{"compound": "K3Al2H9", "space_group": "P6_3/mmc", "method": "r²SCAN", "nearest-neighbour Al–H distance [Å]": 1.67, "nearest-neighbour K–H distance [Å]": 2.77}